Q: What does PBE+D3 give for the (11-20) surface of HgSeTeZn (P3m1) (4.3-Å-thick slab) (remark: doubtful: it includes the strain energy of another functional's geometry)?
A: The surface energy is 0.35 J/m2.

Task: estimate the SCAN result for a nanosheet of OS2Sb2 (remark: doubtful: it includes the strain energy of another functional's geometry).
Answer: formation energy -0.62 eV/atom

Task: estimate the GGA-PBEsol result for a S-for-N substitution in Cs3N2Y3 (P-62m) (1-in-6 replacement).
Answer: density of states within about 0.4 eV of the Fermi level 1.076 states/eV per atom

Q: What does rSCAN give for HfZr3Se8 (P-3m1)?
A: The computed band gap is 0.34 eV.

Q: What does HSE06@PBE give for the (100) surface of MgO3Si (C2/m) (10.3-Å-thick slab)?
A: The electron affinity is 2.88 eV.

Task: estimate the r²SCAN result for a C-for-P substitution (next to 1 Mo, 3 Ta and 2 W) in MoP3TaW (Cm) (with 16.7% carbon).
Answer: density of states within about 0.4 eV of the Fermi level 0.358 states/eV per atom

Q: What does r²SCAN give for a Sb-for-Hf substitution in a sheet of HfSe4Ti (1-in-6 replacement)?
A: The substitution energy is 4.33 eV.

Task: estimate the GGA-PBE result for GeN4Si2 (Pm) (remark: doubtful: it includes the strain energy of another functional's geometry).
Answer: formation energy -0.67 eV/atom